DFT results

Q: What does hybrid DFT (HSE06) give for Cu2SiSe3 [Imm2]?
A: The bulk modulus is 66 GPa.

Q: What does MACE-MPA-0 (machine-learned potential) give for the sodium silver oxide NaAgO [Cmme]?
A: The bulk modulus is 44 GPa.

Q: What does DFT (PBEsol) give for gadolinium nickelate (GdNiO3) [R-3c]?
A: The bulk modulus is 202 GPa.

Task: estimate the DFT (r2SCAN) result for Ga2AlB3N2P4 [Cm].
Answer: bulk modulus 143 GPa

Task: estimate the DFT (PBEsol) result for ordered MgS0.2Te0.8 [R3m].
Answer: bulk modulus 39 GPa

Q: What does PET-OMAD-S (machine-learned potential) give for Ta3Ru [Pm-3n]?
A: The bulk modulus is 221 GPa.

Q: What does DFT (PBEsol) give for In5Br3I2 [C2/m]?
A: The bulk modulus is 15 GPa.

Task: estimate the DFT (PBEsol) result for LiYS2 [P3m1].
Answer: bulk modulus 48 GPa

Q: What does DFT (PBEsol) give for the potassium cadmium lead oxide K2CdPbO4 [P2/m]?
A: The bulk modulus is 82 GPa.

Q: What does DFT (PBEsol) give for YZrAs2 [R-3m]?
A: The bulk modulus is 105 GPa.

Q: What does PET-OMat-S (machine-learned potential) give for In3PSb2 [P3m1]?
A: The bulk modulus is 41 GPa.

Q: What does r2SCAN+rVV10 give for Hf2WS3Te3 [P3m1]?
A: The bulk modulus is 34 GPa.

Q: What does AM05 give for CsLiSeO4 [F-43m]?
A: The bulk modulus is 32 GPa.

Task: estimate the PET-OMAD-S (machine-learned potential) result for the silver lithium rhodium hydride Ag2LiRhH6 [Fm-3m].
Answer: bulk modulus 81 GPa

Task: estimate the DFT (r2SCAN) result for gamma-titanium aluminide.
Answer: bulk modulus 122 GPa
Measurements on TiAl (γ, P4/mmm) find a bulk modulus of 111 GPa.

Q: What does DFT (PBEsol) give for Mg3HgO4 [Pmmm]?
A: The bulk modulus is 150 GPa.

Task: estimate the DFT (PBEsol) result for HfTaN2 [P-3m1].
Answer: bulk modulus 305 GPa

Q: What does DFT (PBEsol) give for the calcium tin oxide Ca6SnO8 [Fm-3m]?
A: The bulk modulus is 106 GPa.

Q: What does hybrid DFT (HSE06) give for the Mo-Ru-Al compound MoRu3Al2 [P4/mmm]?
A: The bulk modulus is 246 GPa.

Task: estimate the PET-MAD-S 1.6 (machine-learned potential) result for the niobium titanium silicide NbTiSi2 [Amm2].
Answer: bulk modulus 166 GPa

Task: estimate the PET-OMAD-S (machine-learned potential) result for In4AlAs2Bi3 [Imm2].
Answer: bulk modulus 43 GPa

Task: estimate the PET-OMAD-S (machine-learned potential) result for Cd3Sn3S2Se4 [P-3m1].
Answer: bulk modulus 60 GPa

Task: estimate the PET-MAD-S 1.6 (machine-learned potential) result for the lanthanum aluminum selenide LaAlSe2 [P2_1].
Answer: bulk modulus 56 GPa

Q: What does DFT (PBEsol) give for the zirconium ruthenium telluride ZrRuTe [F-43m]?
A: The bulk modulus is 155 GPa.